First-principles data

When a-Se0.67Ge0.21Sn0.12 is calculated with r2SCAN+rVV10 (remark: a learned potential made the glass), the harmonic heat capacity (500 K) is 0.297 J/(g K) and the harmonic heat capacity (600 K) is 0.299 J/(g K).
When a-Hf0.89Y0.11Ox is calculated with r2SCAN+rVV10 (remark: a learned potential made the glass), the harmonic heat capacity (500 K) is 0.329 J/(g K) and the harmonic heat capacity (600 K) is 0.340 J/(g K).
When a-Nb0.51Ta0.49Ox is calculated with r2SCAN+rVV10 (remark: a learned potential made the glass), the harmonic heat capacity (500 K) is 0.436 J/(g K) and the harmonic heat capacity (600 K) is 0.452 J/(g K).
We ran r2SCAN+rVV10 on a-Zr0.71Ti0.14Al0.09Hf0.06O1.96 (remark: a learned potential made the glass) and found that its harmonic heat capacity (500 K) is 0.564 J/(g K) and its harmonic heat capacity (600 K) is 0.584 J/(g K).
When a-BNH (atomic ratio B:N:H = 45:40:15, mass density 2.411 g cm⁻³) is calculated with r2SCAN+rVV10 (remark: a learned potential made the glass), the harmonic heat capacity (100 K) is 0.155 J/(g K), the harmonic heat capacity (150 K) is 0.331 J/(g K), the harmonic heat capacity (200 K) is 0.527 J/(g K), the harmonic heat capacity (250 K) is 0.723 J/(g K), the harmonic heat capacity (300 K) is 0.908 J/(g K) and the harmonic heat capacity (400 K) is 1.22 J/(g K).
When a-Nb0.7Si0.22Ta0.08O2.39 is calculated with r2SCAN+rVV10 (remark: a learned potential made the glass; the cells have voids), the harmonic heat capacity (500 K) is 0.587 J/(g K) and the harmonic heat capacity (600 K) is 0.612 J/(g K).
When amorphous Ta58Ge31Al11 oxide is calculated with r2SCAN+rVV10 (remark: a learned potential made the glass), the harmonic heat capacity (100 K) is 0.147 J/(g K), the harmonic heat capacity (150 K) is 0.217 J/(g K), the harmonic heat capacity (200 K) is 0.272 J/(g K), the harmonic heat capacity (250 K) is 0.315 J/(g K), the harmonic heat capacity (300 K) is 0.348 J/(g K) and the harmonic heat capacity (400 K) is 0.394 J/(g K).
We ran DFT (r2SCAN) on amorphous nickel-tantalum-boron alloy (50 at.% Ni, 20 at.% Ta and 30 at.% B) (remark: a learned potential made the glass) and found that its harmonic heat capacity (100 K) is 0.159 J/(g K), its harmonic heat capacity (150 K) is 0.218 J/(g K), its harmonic heat capacity (200 K) is 0.258 J/(g K), its harmonic heat capacity (250 K) is 0.284 J/(g K), its harmonic heat capacity (300 K) is 0.302 J/(g K) and its harmonic heat capacity (400 K) is 0.325 J/(g K).
We ran r2SCAN+rVV10 on a-B0.65Al0.19Si0.1Mg0.06O1.52 (remark: a learned potential made the glass) and found that its harmonic heat capacity (100 K) is 0.323 J/(g K), its harmonic heat capacity (150 K) is 0.482 J/(g K), its harmonic heat capacity (200 K) is 0.623 J/(g K), its harmonic heat capacity (250 K) is 0.746 J/(g K), its harmonic heat capacity (300 K) is 0.852 J/(g K) and its harmonic heat capacity (400 K) is 1.02 J/(g K).
When amorphous Fe0.72B0.16Zr0.12 alloy is calculated with DFT (r2SCAN) (remark: a learned potential made the glass), the harmonic heat capacity (100 K) is 0.229 J/(g K), the harmonic heat capacity (150 K) is 0.315 J/(g K), the harmonic heat capacity (200 K) is 0.364 J/(g K), the harmonic heat capacity (250 K) is 0.395 J/(g K), the harmonic heat capacity (300 K) is 0.414 J/(g K) and the harmonic heat capacity (400 K) is 0.437 J/(g K).
When amorphous Ge50S35Te15 is calculated with r2SCAN+rVV10 (remark: a learned potential made the glass), the harmonic heat capacity (500 K) is 0.364 J/(g K) and the harmonic heat capacity (600 K) is 0.367 J/(g K).
We ran r2SCAN+rVV10 on amorphous silicon calcium oxynitride (Si0.68Ca0.32O1.264N0.277) (remark: a learned potential made the glass) and found that its harmonic heat capacity (100 K) is 0.270 J/(g K), its harmonic heat capacity (150 K) is 0.420 J/(g K), its harmonic heat capacity (200 K) is 0.542 J/(g K), its harmonic heat capacity (250 K) is 0.641 J/(g K), its harmonic heat capacity (300 K) is 0.722 J/(g K) and its harmonic heat capacity (400 K) is 0.842 J/(g K).
We ran r2SCAN+rVV10 on a-Zr0.54Ta0.27Ti0.19O2.13 (remark: a learned potential made the glass) and found that its harmonic heat capacity (100 K) is 0.162 J/(g K), its harmonic heat capacity (150 K) is 0.252 J/(g K), its harmonic heat capacity (200 K) is 0.322 J/(g K), its harmonic heat capacity (250 K) is 0.375 J/(g K), its harmonic heat capacity (300 K) is 0.413 J/(g K) and its harmonic heat capacity (400 K) is 0.463 J/(g K).
When amorphous Si70C13H12N5 at 2.350 g/cm³ is calculated with r2SCAN+rVV10 (remark: a learned potential made the glass), the harmonic heat capacity (500 K) is 0.943 J/(g K) and the harmonic heat capacity (600 K) is 0.986 J/(g K).
We ran r2SCAN+rVV10 on a-BCNH (atomic ratio B:C:N:H = 48:8:39:5, mass density 3.013 g cm⁻³) (remark: a learned potential made the glass; the glass is under strong stress) and found that its harmonic heat capacity (500 K) is 1.35 J/(g K) and its harmonic heat capacity (600 K) is 1.52 J/(g K).
We ran DFT (r2SCAN) on a-Ta0.67N0.33 (remark: a learned potential made the glass; some cells are partly ordered) and found that its harmonic heat capacity (500 K) is 0.185 J/(g K) and its harmonic heat capacity (600 K) is 0.189 J/(g K).